Computed values

surface reaction H2(ad) → 2 H(ad) on Mo(110) with coadsorbed cyclopentadienyl at 2.3 nm⁻², 1.75 nm² cell by rev-vdW-DF2 => H-H distance in the transition state (breaking bond) 1.05 Å, magnitude of the transition state's imaginary frequency (rigid slab) 675 cm-1, net Bader charge on the adsorbate in the transition state -0.35 e, zero-point correction to the forward barrier -0.08 eV
dissociation of adsorbed H2 into 2 H adatoms on the Al-terminated Al3Ta(110) surface by rev-vdW-DF2 => H-H distance in the transition state (breaking bond) 1.22 Å, magnitude of the transition state's imaginary frequency (rigid slab) 1314 cm-1, net Bader charge on the adsorbate in the transition state -0.97 e, zero-point correction to the forward barrier -0.04 eV
reaction H2* → 2 H* on Si-terminated tetragonal MoSi2(112) precovered with 16.9 F per nm², 1.24 nm² cell by rev-vdW-DF2 (remark: the barrier may be too high, as the path starts above the reactants' lowest state; the surface itself rearranges; the layer rearranges into a higher form than its reference, and a lower one may exist; may include a further rebuilding of the surface; the saddle is mainly another motion than the bond's breaking) => H-H distance in the transition state (breaking bond) 0.77 Å, magnitude of the transition state's imaginary frequency (rigid slab) 406 cm-1, net Bader charge on the adsorbate in the transition state 0.03 e, zero-point correction to the forward barrier 0.04 eV
H2(ads) + Cl(ads) → HCl(ads) + H(ads) on Al-terminated Al3Ti(110) by rev-vdW-DF2 (remark: DFT didn't follow the whole path) => H-H distance in the transition state (breaking bond) 1.30 Å, H-Cl distance in the transition state (forming bond) 1.42 Å, magnitude of the transition state's imaginary frequency (rigid slab) 364 cm-1, net Bader charge on the adsorbate in the transition state -0.83 e, zero-point correction to the forward barrier -0.03 eV
surface reaction H2(ad) → 2 H(ad) on Ru(10-15) with coadsorbed cyclopentadienyl at 2.4 nm⁻², 1.69 nm² cell by rev-vdW-DF2 (remark: the search may have missed a lower arrangement of the layer) => H-H distance in the transition state (breaking bond) 1.10 Å, magnitude of the transition state's imaginary frequency (rigid slab) 607 cm-1, net Bader charge on the adsorbate in the transition state -0.17 e
reaction H2* + Br* → HBr* + H* on Si/Ti-terminated C54-TiSi2(131) (axes a < b < c) by rev-vdW-DF2 (remark: DFT didn't follow the whole path) => H-H distance in the transition state (breaking bond) 1.90 Å, H-Br distance in the transition state (forming bond) 1.46 Å, magnitude of the transition state's imaginary frequency (rigid slab) 385 cm-1, net Bader charge on the adsorbate in the transition state -0.50 e, zero-point correction to the forward barrier -0.05 eV
reaction H2* → 2 H* on Si-terminated CoSi2(111) precovered with 8.1 Cl per nm², 1.12 nm² cell by rev-vdW-DF2 (remark: the surface itself rearranges; DFT didn't follow the whole path) => H-H distance in the transition state (breaking bond) 0.77 Å, magnitude of the transition state's imaginary frequency (rigid slab) 247 cm-1, net Bader charge on the adsorbate in the transition state -0.01 e, zero-point correction to the forward barrier 0.05 eV
H2* + Cl* → HCl* + H* on Al3Sc (111), mixed Al–Sc terminated surface by rev-vdW-DF2 => H-H distance in the transition state (breaking bond) 1.11 Å, H-Cl distance in the transition state (forming bond) 1.50 Å, magnitude of the transition state's imaginary frequency (rigid slab) 343 cm-1, net Bader charge on the adsorbate in the transition state -0.86 e, zero-point correction to the forward barrier -0.10 eV
reaction H2* + Cl* → HCl* + H* on Al/Ni-terminated NiAl(110) precovered with 8.5 Cl per nm², 0.94 nm² cell by rev-vdW-DF2 (remark: the barrier may be too high, as the path starts above the reactants' lowest state; the layer rearranges into a higher form than its reference, and a lower one may exist) => H-H distance in the transition state (breaking bond) 1.29 Å, H-Cl distance in the transition state (forming bond) 1.40 Å, magnitude of the transition state's imaginary frequency (rigid slab) 210 cm-1, net Bader charge on the adsorbate in the transition state -0.43 e, zero-point correction to the forward barrier 0.03 eV
surface reaction H2(ad) → 2 H(ad) on Rh(111) with coadsorbed cyclopentadienyl at 2.5 nm⁻², 1.57 nm² cell by rev-vdW-DF2 => H-H distance in the transition state (breaking bond) 1.05 Å, magnitude of the transition state's imaginary frequency (rigid slab) 378 cm-1, net Bader charge on the adsorbate in the transition state -0.04 e
H2(a) → 2 H(a) over Ir(111) predosed with Si to 16.5 atoms/nm², 1.03 nm² cell by rev-vdW-DF2 (remark: the layer has a lower arrangement that the search missed; the layer is metastable) => H-H distance in the transition state (breaking bond) 1.02 Å, magnitude of the transition state's imaginary frequency (rigid slab) 1139 cm-1, net Bader charge on the adsorbate in the transition state -0.31 e, zero-point correction to the forward barrier -0.04 eV
Langmuir–Hinshelwood step H2* + O* → OH* + H* on Si-terminated tetragonal WSi2(112) by rev-vdW-DF2 (remark: the surface itself rearranges) => H-H distance in the transition state (breaking bond) 0.95 Å, H-O distance in the transition state (forming bond) 1.34 Å, magnitude of the transition state's imaginary frequency (rigid slab) 1041 cm-1, net Bader charge on the adsorbate in the transition state -1.56 e, zero-point correction to the forward barrier 0.04 eV
reaction H2* → 2 H* on Al-terminated θ-CuAl2(001) precovered with 15.7 Al per nm², 1.46 nm² cell by rev-vdW-DF2 (remark: the surface itself rearranges) => H-H distance in the transition state (breaking bond) 1.16 Å, magnitude of the transition state's imaginary frequency (rigid slab) 1193 cm-1, net Bader charge on the adsorbate in the transition state -0.85 e, zero-point correction to the forward barrier -0.06 eV
H2(ads) + O(ads) → OH(ads) + H(ads) on Si-terminated Mo3Si(110) by rev-vdW-DF2 => H-H distance in the transition state (breaking bond) 0.95 Å, H-O distance in the transition state (forming bond) 1.37 Å, magnitude of the transition state's imaginary frequency (rigid slab) 952 cm-1, net Bader charge on the adsorbate in the transition state -1.30 e, zero-point correction to the forward barrier -0.04 eV
reaction H2* → 2 H* on Si-terminated HfSi(210) (axes b < c < a) by rev-vdW-DF2 => H-H distance in the transition state (breaking bond) 1.29 Å, magnitude of the transition state's imaginary frequency (rigid slab) 993 cm-1, net Bader charge on the adsorbate in the transition state -0.65 e, zero-point correction to the forward barrier -0.11 eV
reaction H2* + O* → OH* + H* on Mo/N-terminated β-Mo2N(001) by rev-vdW-DF2 => H-H distance in the transition state (breaking bond) 0.94 Å, H-O distance in the transition state (forming bond) 1.40 Å, magnitude of the transition state's imaginary frequency (rigid slab) 898 cm-1, net Bader charge on the adsorbate in the transition state -1.03 e, zero-point correction to the forward barrier -0.04 eV
the reaction H2* → 2 H* on N/Ti-terminated TiN(100) by rev-vdW-DF2 => H-H distance in the transition state (breaking bond) 1.19 Å, magnitude of the transition state's imaginary frequency (rigid slab) 1003 cm-1, net Bader charge on the adsorbate in the transition state -0.14 e, zero-point correction to the forward barrier -0.02 eV
step H2(ad) + Cl(ad) → HCl(ad) + H(ad) on the Si termination of IrSi(011) (axis convention b < a < c) by rev-vdW-DF2 => H-H distance in the transition state (breaking bond) 1.14 Å, H-Cl distance in the transition state (forming bond) 1.49 Å, magnitude of the transition state's imaginary frequency (rigid slab) 533 cm-1, net Bader charge on the adsorbate in the transition state -0.65 e, zero-point correction to the forward barrier 0.00 eV